DFT results

According to PBEsol, Ti2PtPdGa2 (P-6m2) (at 4 GPa) has an electronic density of states near the Fermi level (within about 0.2 eV) of 0.599 states/eV per atom. At the PBEsol level, A15 IrMo3 ([111] axis strained uniaxially by +2%) shows an electronic density of states near the Fermi level (within about 0.2 eV) of 1.125 states/eV per atom, an elastic strain energy of 4.876 meV atom⁻¹ and a uniaxial stress (tension positive) of 4.989 GPa. At the r2SCAN+rVV10 level, Ge2S2SeTe (P3m1, trigonal) (cell parameters taken from Sn2S2SeTe) shows an electronic density of states near the Fermi level (within about 0.2 eV) of 0.311 states/eV per atom. According to MS0, HfCaSb2 (R3m, rhombohedral) has an electronic density of states near the Fermi level (within about 0.2 eV) of 0.262 states/eV per atom and an average vF of 6.149 10⁵ m/s. According to MS-PBEl, PtTa (P4/nmm, tetragonal) has an electronic density of states near the Fermi level (within about 0.2 eV) of 0.448 states/eV per atom and an average vF of 5.731 10⁵ m/s. At the HISS level, MnZr2Ta (Immm, orthorhombic) shows an electronic density of states near the Fermi level (within about 0.2 eV) of 0.628 states/eV per atom and an average vF of 3.720 10⁵ m/s. At the HSE06 level, Al2Ta3Si4 (C2, monoclinic) (cell parameters taken from Mo3Al2Si4) shows an electronic density of states near the Fermi level (within about 0.2 eV) of 0.124 states/eV per atom. According to r2SCAN+rVV10, Au2AgCu (Immm) has an electronic density of states near the Fermi level (within about 0.2 eV) of 0.251 states/eV per atom and an average vF of 11.59 10⁵ m/s. At the HISS+SOC level, NbTaZr2Ge2 (P-4m2, tetragonal) shows an electronic density of states near the Fermi level (within about 0.2 eV) of 0.285 states/eV per atom. At the r2SCAN+SOC level, HfTiIr2Ag2Ga2 (P-4m2) (on the lattice of HfTiIr2Cu2Ga2) shows an electronic density of states near the Fermi level (within about 0.2 eV) of 0.608 states/eV per atom. According to WC, Ni2PdMn (P4/mmm, tetragonal) has an electronic density of states near the Fermi level (within about 0.2 eV) of 0.986 states/eV per atom, an average vF of 2.816 10⁵ m/s, a spin polarisation of the electronic states near the Fermi level of -3.88 % and a highest spin moment of any atom of 3.440 Bohr magnetons. According to optB86b-vdW, Nb5Ti (C2/m, monoclinic) has an electronic density of states near the Fermi level (within about 0.2 eV) of 1.569 states/eV per atom. At the r2SCAN+SOC level, AgMgY4 (P4/mmm, tetragonal) shows an electronic density of states near the Fermi level (within about 0.2 eV) of 1.592 states/eV per atom. At the LDA level, Hf3SnCGe3 (P3m1, trigonal) shows an electronic density of states near the Fermi level (within about 0.2 eV) of 0.194 states/eV per atom. At the AM05 level, ordered Ba0.5Ca0.5 (P4/mmm, tetragonal) shows an electronic density of states near the Fermi level (within about 0.2 eV) of 1.701 states/eV per atom and an average vF of 2.434 10⁵ m/s. At the HSE06 level, Rh5Ni (P4/mmm) (at 4 GPa) shows an electronic density of states near the Fermi level (within about 0.2 eV) of 0.832 states/eV per atom.